First-principles data

InGaZnO4 (R3m) with Al on 25% of the Zn sites (3.1×10²¹ cm⁻³), crystal with Ga and Zn in separate layers, periodic array of neutral dopants, at the undoped r2SCAN lattice, no spin-orbit coupling
functional: LAK on r2SCAN geometries
remark: not checked against measurements
Fermi velocity relative to that of the undoped band, corrected for supercell zone folding: 0.99
unfolded spectral weight at the Fermi level: 97 %
fraction of the band's weight on aluminum at the Fermi surface: 1.0 %
band weight on replaced host atom (undoped, at FS): 2.0 %

ZnO (space group P63mc) doped with 2.6×10²¹ cm⁻³ Sc (6.25% of the Zn sublattice), neutral dopants in a periodic supercell, undoped r2SCAN lattice parameters, without SOC
functional: LAK on r2SCAN geometries
remark: not checked against measurements
Fermi velocity relative to that of the undoped band, corrected for supercell zone folding: 0.99
unfolded spectral weight at the Fermi level: 96 %
fraction of the band's weight on scandium at the Fermi surface: 2.5 %
band weight on replaced host atom (undoped, at FS): 2.7 %

SnO2 (P42/mnm) with S on 3.12% of the O sites (1.7×10²¹ cm⁻³), periodic array of neutral dopants, at the undoped r2SCAN lattice, site symmetry m, no spin-orbit coupling
functional: DFT-r2SCAN
remark: not checked against measurements; another form is close in energy, and other methods may prefer it
folding-corrected conduction band slope dE/dk relative to the undoped band's, at the energy one electron per dopant would fill up to: 0.97
Bloch character of the unfolded conduction band at the filling level for one electron per dopant atom: 95 %
S-projected weight of the conduction band at the EF expected for one electron per dopant: 2.2 %
projection of the pristine host conduction band onto the atom the dopant replaces, at the Fermi energy assuming one electron per dopant: 1.5 %

monoclinic β-Ga2O3 (C2/m) with 8.33% of the Ga atoms replaced by Sn (3.2×10²¹ cm⁻³), neutral dopant in a periodic supercell, site coordinated by 6 O, undoped r2SCAN lattice parameters, Cs site symmetry, without SOC
functional: LAK on r2SCAN geometries
remark: not checked against measurements
Fermi velocity relative to that of the undoped band, corrected for supercell zone folding: 0.98
unfolded spectral weight at the Fermi level: 91 %
fraction of the band's weight on tin at the Fermi surface: 13 %
band weight on replaced host atom (undoped, at FS): 4.0 %

4H-SiC (P63mc) at a substitutional Ge doping level of 3.8×10²⁰/cm³ (0.781% of Si lattice sites), neutral dopant in a periodic supercell, hexagonal site with 4 C neighbors, undoped r2SCAN lattice parameters, 3m site symmetry, without SOC
functional: LAK on r2SCAN geometries
remark: not checked against measurements; another form is close in energy, and other methods may prefer it
folding-corrected conduction band slope dE/dk relative to the undoped band's, at the energy one electron per dopant would fill up to: 0.99
Bloch character of the unfolded conduction band at the filling level for one electron per dopant atom: 100 %
Ge-projected weight of the conduction band at the EF expected for one electron per dopant: 0.4 %
projection of the pristine host conduction band onto the atom the dopant replaces, at the Fermi energy assuming one electron per dopant: 0.6 %

Se-substituted GaAs (F-43m, 3.12% Se occupancy on the As site, 6.9×10²⁰ cm⁻³), neutral dopants in a periodic supercell, undoped r2SCAN lattice parameters, without SOC
functional: LAK on r2SCAN geometries
remark: not checked against measurements
Fermi velocity relative to that of the undoped band, corrected for supercell zone folding: 0.97
unfolded spectral weight at the Fermi level: 85 %
fraction of the band's weight on selenium at the Fermi surface: 4.2 %
band weight on replaced host atom (undoped, at FS): 1.2 %

Sn-doped InGaZnO4 (R3m, 11.1% of Ga sites substituted, 1.4×10²¹ cm⁻³), Ga and Zn ordered into separate layers, periodic impurities in the neutral charge state, lattice vectors from r2SCAN before doping, SOC off
functional: HSE06 on r2SCAN geometries
remark: not checked against measurements
Fermi velocity relative to that of the undoped band, corrected for supercell zone folding: 1.02
unfolded spectral weight at the Fermi level: 90 %
fraction of the band's weight on tin at the Fermi surface: 8.8 %
band weight on replaced host atom (undoped, at FS): 1.8 %

Se-substituted InP (F-43m, 1.56% Se occupancy on the P site, 3.1×10²⁰ cm⁻³), periodically repeated neutral impurity, at the pure host's r2SCAN+rVV10 lattice constants, SOC not included
functional: TASK on r2SCAN geometries
remark: not checked against measurements
Fermi velocity relative to that of the undoped band, corrected for supercell zone folding: 0.99
unfolded spectral weight at the Fermi level: 97 %
fraction of the band's weight on selenium at the Fermi surface: 2.4 %
band weight on replaced host atom (undoped, at FS): 0.7 %

bismuth-doped Si3Ge (P-4m2) containing 2.5×10²⁰ cm⁻³ of substitutional Bi_Si (0.694% of that sublattice), ordered alloy, periodic array of neutral dopants, site beside 2 Si and 2 Ge, at the undoped r2SCAN lattice, site symmetry mm2, no spin-orbit coupling
functional: DFT-r2SCAN
remark: not checked against measurements; another form is close in energy, and other methods may prefer it
Fermi velocity relative to that of the undoped band, corrected for supercell zone folding: 0.99
unfolded spectral weight at the Fermi level: 96 %
fraction of the band's weight on bismuth at the Fermi surface: 1.7 %
band weight on replaced host atom (undoped, at FS): 0.5 %

4H-SiC (P63mc) with P on 1.56% of the C sites (7.6×10²⁰ cm⁻³), periodic array of neutral dopants, site beside 4 Si (hexagonal), at the undoped r2SCAN lattice, site symmetry 3m, no spin-orbit coupling
functional: HSE06 on r2SCAN geometries
remark: not checked against measurements; another form is close in energy, and other methods may prefer it
Fermi velocity relative to that of the undoped band, corrected for supercell zone folding: 1.01
unfolded spectral weight at the Fermi level: 98 %
fraction of the band's weight on phosphorus at the Fermi surface: 2.2 %
band weight on replaced host atom (undoped, at FS): 0.3 %

P-doped Si3Ge (P-4m2) with 12.5% of the Ge sites substituted (1.5×10²¹ cm⁻³), ordered alloy, neutral dopants in a periodic supercell, undoped r2SCAN lattice parameters, without SOC
functional: TASK on r2SCAN geometries
remark: not checked against measurements
Fermi velocity relative to that of the undoped band, corrected for supercell zone folding: 0.98
unfolded spectral weight at the Fermi level: 94 %
fraction of the band's weight on phosphorus at the Fermi surface: 8.1 %
band weight on replaced host atom (undoped, at FS): 4.5 %

ZnO (space group P63mc) doped with 1.2×10²¹ cm⁻³ Br (2.78% of the O sublattice), neutral dopants in a periodic supercell, undoped r2SCAN lattice parameters, without SOC
functional: DFT-r2SCAN
remark: not checked against measurements
Fermi velocity relative to that of the undoped band, corrected for supercell zone folding: 1
unfolded spectral weight at the Fermi level: 96 %
fraction of the band's weight on bromine at the Fermi surface: 1.2 %
band weight on replaced host atom (undoped, at FS): 1.6 %